HgPt$_3$Al$_8$ in Pm$\bar{3}$m / LDA / E$_{form}$ -0.7 eV/atom
Al$_2$BP$_3$ in P3m1 / r2SCAN / V/N 18 A^3/atom
K4NiSb2S8 in P-1 / WC (remark: doubtful: it includes the strain energy of another functional's geometry) / E$_{form}$ -0.7 eV/atom
Ag$_2$ZnSnSe$_3$S in Cm / PET-MAD-S 1.6 (machine-learned potential) / E$_{form}$ -0.4 eV/atom
Ru2CoAl3 in P-3m1 / LDA / density of states within about 0.2 eV of the Fermi energy 0.714 states/eV per atom
MgCd$_5$Ir$_4$Ag$_2$ in I4/mmm / SevenNet-0 (machine-learned potential) (remark: doubtful: it relaxed to a cell whose proportions differ from the given one's by over 8%) / largest normal-mode wavenumber at the simulation cell's Brillouin-zone center 273.4 cm-1 / mixing energy relative to Mg$_3$Ir$_2$Ag and Cd$_3$Ir$_2$Ag in the P4/mmm structure -12.64 meV atom⁻¹
NaMg$_2$Cd$_2$P$_3$ in R$\bar{3}$m / HSE06 / V/N 22 A^3/atom
RbPbI$_3$ in I4/mcm / HSE06 / calculated minimum direct band gap 2.095 eV
IrPdCuAl in F-43m / HSE06 / E$_{form}$ -0.6 eV/atom
Sr$_2$ZnO$_3$ in Imm2 / HSE06 / crystallographic density D$_x$ 5.246 g/cc / mean nearest-neighbour (NN) spacing 2.167 Å / lattice parameter along the a axis 3.954 Å / unit-cell parameter b 13.02 Å / c 3.550 Å / Zn-site bond length averaged over the 6 nearest neighbours 2.450 Å
RbKTl$_2$Ag$_4$Te$_4$ in C2/m / HSE06 / calculated band gap E$_g$ 1.1 eV
Mg$_5$S$_3$Se$_2$ in Cm / HSE06 / calculated band gap E$_g$ 3.8 eV